DFT results

Compound, Symmetry, System, Theory, Result
Zn2Ni3Cr, P4/mmm, lattice fixed to that of MoNi3Zn2, DFT (r2SCAN), density of states within about 0.2 eV of the Fermi level 0.724 states/eV per atom
Co2Fe3, C2/m, +1.2% biaxial strain in the (001) plane, DFT (r2SCAN), "density of states within about 0.2 eV of the Fermi level 0.438 states/eV per atom; spin polarisation near the Fermi level -38.68 %; largest spin moment on one atom 2.873 μB; energy relative to the unstrained cell 4.255 meV/atom; mean in-plane stress, positive in tension 4.887 GPa"
CoTlF6, R-3, -, DFT-PBEsol, density of states within about 0.2 eV of the Fermi level 0.697 states/eV per atom; spin polarisation near the Fermi level -99.87 %; shear modulus (Hill average) 19.32 GPa; Young's modulus (Hill average) 45.61 GPa; elastic constant C11 42.17 GPa; elastic constant C12 -0.52 GPa
TiSrSb, I4/mmm, (110) plane strained biaxially by +0.5%, OFR2, "density of states within about 0.2 eV of the Fermi level 1.008 states/eV per atom; energy relative to the unstrained cell 0.237 meV/atom; mean in-plane stress, positive in tension 0.534 GPa"